DFT results

## tetragonal rutile SnO2, (N_O–F_O) defect complex, charge +1, spin 1/2, about C2v symmetry, nucleus: N with 3 Sn at 2.09 to 2.15 Å, part of the defect and with the most spin
HSE06 hybrid DFT results
¹⁴N principal hyperfine coupling constant (smallest in magnitude): -9.18 MHz
intermediate-magnitude principal value of the ¹⁴N hyperfine tensor: -9.52 MHz
¹⁴N HFC tensor principal value of greatest magnitude: 116 MHz
core contribution to A_iso(¹⁴N): -43.4 MHz